First-principles data

Crystal, System, Functional, Remark, Core-level Al 2p3/2 binding-energy shift (relative to the substrate's own line) [eV]
amorphous Al2O3 surface with OH at an areal density of 7.2 nm⁻², "surface Al atom (bonded to 5 O, and to F of the adsorbate; 1.8 Å below the adsorbate-free surface's top heavy atom) beside intact adsorbed SF4, coverage 0.90 × 10¹⁴ cm⁻²", HSE06 ΔSCF on r2SCAN+rVV10 geometries, "its lab check passed, but had no case like this; one small patch, and a learned potential made the glass; the surface is metastable, as it has a lower form; partly dissociated, with a bond stretched by over 18%; at best metastable, as a reacted form is lower", 0.87